Calculated properties

crystal	system	functional	remark	result
SiH$_{2}$Cl adsorbate on CoSi$_{2}$(111) (Si termination) precovered with diisopropyl-diazabutadiene at 0.7 nm⁻²	1.49 nm² cell, iPr-dad: 1,4-diisopropyl-1,4-diazabutadiene	optB88-vdW//rev-vdW-DF2	the same calculation in rev-vdW-DF2 missed its lab check on clean surfaces	energy of formation from SiH$_{4}$(g), HCl(g) and H$_{2}$(g) -1.90 eV
Al(Me-amd)Cl adsorbed on Al-terminated Ni2Al3(10-11)	Me-amd: N,N'-dimethylacetamidinate	rev-vdW-DF2	this method missed its lab check	formation energy referenced to solid Al and gas-phase CH$_{4}$, NH$_{3}$, HCl and H$_{2}$ -0.06 eV